Computed values

Mn3CSb (R-3m) | r²SCAN | mean atomic volume: 13.9 A^3/atom
Zr4CoP (I422) | r²SCAN | mean atomic volume: 18.5 A^3/atom
ThRuC6 (P6/mmm) | r2SCAN+rVV10 | mean atomic volume: 12.0 A^3/atom
Li4Cr2Ti3O11 (C2/m) | r²SCAN | mean atomic volume: 9.7 A^3/atom
ScB2C2 (Pbam) | r²SCAN | mean atomic volume: 9.2 A^3/atom
CdAu2Se2 (C222) | r2SCAN+rVV10 | mean atomic volume: 26.8 A^3/atom
CaLa2ZrO6 (R3) | r²SCAN | mean atomic volume: 15.4 A^3/atom
P3O2F11 (P1), non-spin-polarized | r2SCAN+D4 | mean atomic volume: 14.0 A^3/atom